Q: What does r2SCAN meta-GGA give for Zr5C3N2 in R-3m?
A: The N_4d(E_F) of Zr in states/(eV·Zr atom) is 0.29, the N_2p(E_F) of C in states/(eV·C atom) is 0.10 and the N_2p(E_F) of N in states/(eV·N atom) is 0.11.

Q: What does r2SCAN meta-GGA give for Ba₄Pd₃ intermetallic in R3̄m, #166?
A: The N_5d(E_F) of Ba in states/(eV·Ba atom) is 0.50 and the N_4d(E_F) of Pd in states/(eV·Pd atom) is 0.065.

Task: estimate the r2SCAN meta-GGA result for the hafnium rhodium boride Hf₂Rh₆B in Fm3̄m, #225.
Answer: N_5d(E_F) of Hf in states/(eV·Hf atom) 0.12, N_4d(E_F) of Rh in states/(eV·Rh atom) 0.81 and N_2p(E_F) of B in states/(eV·B atom) 0.076

Task: estimate the r2SCAN meta-GGA result for the manganese aluminum silicide Mn₂Al₃Si₂ in Cm, #8.
Answer: N_3d(E_F) of Mn in states/(eV·Mn atom) 0.63, N_3p(E_F) of Al in states/(eV·Al atom) 0.15 and N_3p(E_F) of Si in states/(eV·Si atom) 0.044

Task: estimate the r2SCAN+rVV10 result for PdAu₂Bi₆ intermetallic in P2₁/c, #14.
Answer: N_4d(E_F) of Pd in states/(eV·Pd atom) 0.20, N_5d(E_F) of Au in states/(eV·Au atom) 0.11, N_6s(E_F) of Bi in states/(eV·Bi atom) 0.038 and N_6p(E_F) of Bi in states/(eV·Bi atom) 0.55

Q: What does r2SCAN+U+rVV10 give for NiI₂F₂ in Cmmm, #65?
A: The N_3d(E_F) of Ni in states/(eV·Ni atom) is 0.50, the N_5p(E_F) of I in states/(eV·I atom) is 0.82 and the N_2p(E_F) of F in states/(eV·F atom) is 0.34.

Task: estimate the r2SCAN+rVV10 result for BaCaNiZn intermetallic in R3m, #160.
Answer: N_5d(E_F) of Ba in states/(eV·Ba atom) 0.73, N_3d(E_F) of Ca in states/(eV·Ca atom) 0.43, N_3d(E_F) of Ni in states/(eV·Ni atom) 0.32 and N_3d(E_F) of Zn in states/(eV·Zn atom) 0.007

Q: What does r2SCAN meta-GGA give for TiRh5Ga4 in P4/mmm?
A: The N_3d(E_F) of Ti in states/(eV·Ti atom) is 1.22, the N_4d(E_F) of Rh in states/(eV·Rh atom) is 0.35, the N_4s(E_F) of Ga in states/(eV·Ga atom) is 0.044 and the N_4p(E_F) of Ga in states/(eV·Ga atom) is 0.10.

Q: What does r2SCAN meta-GGA give for Pd4Cu5Sb in P-1?
A: The N_4d(E_F) of Pd in states/(eV·Pd atom) is 0.21, the N_3d(E_F) of Cu in states/(eV·Cu atom) is 0.11, the N_5s(E_F) of Sb in states/(eV·Sb atom) is 0.078 and the N_5p(E_F) of Sb in states/(eV·Sb atom) is 0.43.

Task: estimate the r2SCAN meta-GGA result for La₂PdSn intermetallic in Amm2, #38.
Answer: N_5d(E_F) of La in states/(eV·La atom) 0.34, N_4f(E_F) of La in states/(eV·La atom) 0.059, N_4d(E_F) of Pd in states/(eV·Pd atom) 0.087, N_5s(E_F) of Sn in states/(eV·Sn atom) 0.016 and N_5p(E_F) of Sn in states/(eV·Sn atom) 0.39

Q: What does r2SCAN meta-GGA give for FeNiPt₆ intermetallic in P4/mmm, #123?
A: The N_3d(E_F) of Fe in states/(eV·Fe atom) is 0.37, the N_3d(E_F) of Ni in states/(eV·Ni atom) is 1.44 and the N_5d(E_F) of Pt in states/(eV·Pt atom) is 0.81.

Task: estimate the r2SCAN meta-GGA result for K₂Br₃F₆ in C2/c, #15.
Answer: N_4p(E_F) of Br in states/(eV·Br atom) 0.55 and N_2p(E_F) of F in states/(eV·F atom) 0.052